Simulation summary

(001)-oriented Pd6NiIn5 surface (space group Immm), thickness t = 12.9 Å
functional: r²SCAN+rVV10
density of states within about 0.2 eV of the Fermi energy: 0.461 states/eV per atom